DFT results

| crystal | space group | case | functional | remark | result |
|---|---|---|---|---|---|
| bare W(110) versus amorphous Si3N4 with 4.3 NH2 and 4.3 NH per nm² | - | initial uptake of tris(tert-butoxy)(hydroxy)silane with no inhibitor, precursor at 10 Pa | transition-state theory on optB88-vdW//r2SCAN+rVV10 (no better than guessing on published processes) | r2SCAN+rVV10 missed its lab check on sticking probabilities; first steps on ideal surfaces, not a film's selectivity; one patch of a glass that a learned potential made; the limits are for a further step that takes 1 s or no time; the slab has a lower form; this approach missed its lab check on selectivity; uptake on Si3N4 may be too low | log10 uptake-rate ratio, W(110) over Si3N4, at 250 °C (lower bound) 0.1; log10 uptake-rate ratio, W(110) over Si3N4, at 350 °C (lower bound) 0.6; upper estimate of log10 of the uptake rate on W(110) relative to Si3N4 at 250 °C 1.1; upper estimate of log10 of the uptake rate on W(110) relative to Si3N4 at 350 °C 4.1 |
| Si3N4(0001) (β phase, NH2: 6.0 nm⁻², NH: 6.0 nm⁻²) | - | Ga atom (in C2H6Ga; bonded to 2 C, and to N of the surface) of the adsorbed product of the step N-H* + GaMe3 → N-GaMe2* + CH4, surface concentration Γ = 0.67 nm⁻² | HSE06 ΔSCF on r2SCAN+rVV10 geometries | not checked against measurements; the product may have lower forms | chemical shift of the Ga 2p3/2 binding energy referenced to Ga bonded to 3 C in trimethylgallium (TMG) vapor -1.49 eV |
| dissociation of Mo(NH)Cl3* into MoCl3* and NH* on Mo/N-terminated β-Mo2N(001) | - | - | harmonic transition-state theory on RPBE//rev-vdW-DF2 | a much lower path may exist | log₁₀(k_−1/s⁻¹), reverse step, per site with θ = 1 for each reacting adsorbate, T = 300 °C 4.1 |
| electron-induced dipolar dissociation of gaseous AlH(NCO) into H⁻ and Al(NCO)⁺ | - | - | ωB97M-V//ωB97X-D3(BJ) | not checked against measurements | reaction threshold energy from thermochemistry at 0 K 9.84 eV |
| a free-standing (101) film of 8 cation layers cut from tetragonal (P42/nmc) Hf0.5Zr0.5O2 | - | indexed on a 3.6 × 3.6 × 5.2 Å cell, Hf and Zr in alternate planes, with 4 × (O replaced by 2 F) on each face per 45 Å² cell | r2SCAN+rVV10 | not checked against measurements | total energy of the corresponding bulk phase relative to the bulk m-phase (P21/c) 94.9 meV per cation |
| gas-phase ion-pair formation e⁻ + InMeI → InMe⁺ + I⁻ + e⁻ | - | - | PBE0-D3(BJ)//ωB97X-D3(BJ) | not checked against measurements | reaction threshold energy from thermochemistry at 0 K 6.11 eV |
| H out-diffusion at the Si-terminated C54-TiSi2(111) surface | - | axes a < b < c, 1.5 H atoms/nm², from its most stable site 2.15 to 4.3 Å deep to that up to 2.15 Å deep | RPBE on rescaled rev-vdW-DF2 geometries | not checked against measurements; the clean surface is partly reconstructed | energy barrier for the entire pathway, neglecting zero-point vibrational energy 0.38 eV |
| AlO/Ru(0001) | - | - | rev-vdW-DF2 | - | minimum bond length from adsorbed-species aluminum to surface ruthenium 2.46 Å; minimum bond length from adsorbed-species oxygen to surface ruthenium 2.21 Å; aluminum–oxygen bond length in the adsorbate 1.80 Å |
| clean (111) facet of Cu | - | reaction Si(nBu)(OH)3 → Si(nBu)(OH)2* + OH* (Si(nBu)(OH)3 = butyltrihydroxysilane), 0.88 nm² surface unit cell | RPBE//r2SCAN+rVV10 | r2SCAN+rVV10 missed its lab check on barriers; crowded by its periodic images | activation barrier from the adsorbed state 1.70 eV |
| [Ga(C2O4)(H2O)4]^+ + C2O4^2- = [Ga(C2O4)2(H2O)2]^- + 2 H2O (aqueous) | - | ligand, in any protonation state: oxalate | r2SCAN-D4/SMD//B3LYP-D4 with 12 explicit outer waters | the same calculation in ωB97M-V/SMD missed its lab check; the method's mean absolute error on like measurements is 1.9 log units | base-10 logarithm of the binding constant K at 25 °C 4.8 |
| two-atom system of uncharged Ca and Te in free space | - | sign convention: + for a positive Te end, state: lowest found | scalar-relativistic r2SCAN | - | μ(R = 0.6 Å) -2.95 D; μ(R = 0.7 Å) -1.10 D; μ(R = 0.8 Å) -1.88 D; μ(R = 0.9 Å) -3.87 D; μ(R = 1 Å) -4.24 D; μ(R = 1.1 Å) -4.11 D |
| alpha-alumina | #167 | Ag_Al, off-site Ag, q = -2, direction-averaged, carrier scattering not included | r2SCAN + T-matrix and Boltzmann transport | this method missed its lab check on dopants that give free carriers; the defect's scattering is probably a little low; may not be converged in the phonon mesh | critical defect concentration for a 10% drop in κL at 300 K 1.5e+19 cm^-3; critical defect concentration for a 50% drop in κL at 300 K 2.4e+20 cm^-3 |
| gaseous ZrBr4 | - | name: zirconium tetrabromide | ωB97M-V//ωB97X-D3(BJ) | - | weight of Br-centered 4p orbitals in the vertical-ionization hole orbital 100 %; r.m.s. radius of the orbital that loses an electron on vertical ionisation 2.6 Å |
| am-InGaZnO4 with a surface OH concentration of 6.9 per nm² | - | C atom (in CO; bonded to O, and to O and In of the surface) of reacted CO (turned into CHO2 (with OH from the slab, on In and Zn)), surface concentration Γ = 0.86 nm⁻² | HSE06 ΔSCF on r2SCAN+rVV10 geometries | not checked against measurements; one small patch, and a learned potential made the glass; the surface is metastable, as it has a lower form; other products may be lower; less sure, as electrons probably drifted into a level that the hole pulls down | C 1s binding energy minus that of C bonded to O in gaseous CO -3.32 eV |
| tungsten | #223 | O_i, H2O and H2 partial pressures of 1 bar each, compound formation neglected | PBEsol on rescaled r2SCAN geometries | the same calculation in r2SCAN missed its lab check on heats of solution | log₁₀ solubility of O (O/host atomic ratio) at 100 °C -27.7; log₁₀ solubility of O (O/host atomic ratio) at 400 °C -16.4; log₁₀ solubility of O (O/host atomic ratio) at 800 °C -11.1 |
| regular network Zn-O bond near the interface of a-InGaZnO4 with an a-HfO2 overlayer | - | 0.4 Å into the amorphous HfO2 from interface 1, total charge 0, reaction: among the atoms of Zn-O + HF, a step that breaks Ga-O, Ga-O, Zn-O, Zn-O, O-H, Hf-O and Hf-O and forms Zn-O, O-H and Hf-O | RPBE | one path at one site in one model; a more direct path may be much lower; more than one step, with one saddle converged; not checked against measurements | barrier for the forward reaction 1.64 eV; backward barrier 1.61 eV |